Computed values

amorphous HfO<sub>2</sub> bearing 6.7 OH groups per square nanometer, O atom (in C4H10O3P; bonded to H and P; donating an H bond to O) of reacted BuPO3H2 (split into C4H10O3P (on Hf) and H (on O)), coverage 0.42 per nm² / r²SCAN ΔSCF on r²SCAN+rVV10 geometries (remark: not checked against measurements; one small patch, and a learned potential made the glass; other products may be lower) / core-level O 1s binding-energy shift (relative to O bonded to H and P in gaseous BuPO3H2) -2.51 eV / initial-state part of the O 1s shift (relative to O bonded to H and P in gaseous BuPO3H2) -1.14 eV / final-state (screening) part of the O 1s shift (relative to O bonded to H and P in gaseous BuPO3H2) -1.37 eV